First-principles data

In2Al4As5Sb in P3m1, Ga substituting for Al (site 2 of 4), 1 in 16 by HSE06 (remark: doubtful: it includes the strain energy of another functional's geometry) => energy of substitution 0.37 eV
GeI2 in P63mc, Ga substituting for Ge, 1 in 8 by SevenNet-l3i5 (machine-learned potential) (remark: doubtful: it includes the strain energy of another functional's geometry) => energy of substitution 0.03 eV
Sr4Zn in I4/mmm, substitutional Li impurity at the Zn site, 1 in 5 by PET-OMat-S (machine-learned potential) => energy of substitution 0.56 eV
Fe2O6SnTl in R3, substitutional Ru impurity at the Fe site (site 2 of 2), 1 in 8 by r²SCAN (remark: doubtful) => energy of substitution 2.12 eV
LiNbO3-type ZnTiO3 in R3c, Cd substituting for Ti, 1 in 8 by r2SCAN+rVV10 => energy of substitution 9.97 eV
IrRh in R-3m, substitutional Cu impurity at the Ir site, 1 in 16 by PBEsol (remark: doubtful) => energy of substitution 0.22 eV
Ba5La3S8 in R-3m, substitutional Se impurity at the S site (next to 4 Ba and 2 La), 1 in 16 by SG4 (remark: doubtful: it includes the strain energy of another functional's geometry) => energy of substitution 0.26 eV
CdHg4Zn3Te8 in Cm, Sb substituting for Hg (site 1 of 4), 1 in 12 by r2SCAN+rVV10 (remark: doubtful: it includes the strain energy of another functional's geometry) => energy of substitution 1.53 eV
Al5W in P6322, substitutional Cr impurity at the W site, 1 in 6 by r²SCAN => energy of substitution 0.73 eV
ordered W0.5Mo0.5GeSi in Amm2, substitutional Zr impurity at the W site, 1 in 6 by MACE-MPA-0 (machine-learned potential) => energy of substitution -0.39 eV
Ba2GeSe4 in P21/m, substitutional Sn impurity at the Ge site, 1 in 4 by r²SCAN => energy of substitution 0.01 eV
AgAu4Mg2Zn in P4/mmm, substitutional Cu impurity at the Mg site (14-fold site), 1 in 8 by PBEsol => energy of substitution 1.50 eV
LaPd4Zn8 in C2/m, Ga substituting for Zn (14-fold site), 1 in 16 by HSE06 => energy of substitution -0.29 eV
OP3S4Sc8 in R-3m, substitutional C impurity at the P site, 1 in 6 by vdW-DF2 (remark: doubtful: it includes the strain energy of another functional's geometry) => energy of substitution 0.85 eV
PdNiF6 in R-3, Co substituting for Ni, 1 in 4 by SCAN+rVV10 (remark: doubtful: it includes the strain energy of another functional's geometry) => energy of substitution -0.02 eV
Ag11Sr3 in C2/m, substitutional Hf impurity at the Sr site (16-fold site), 1 in 6 by PBEsol => energy of substitution 1.96 eV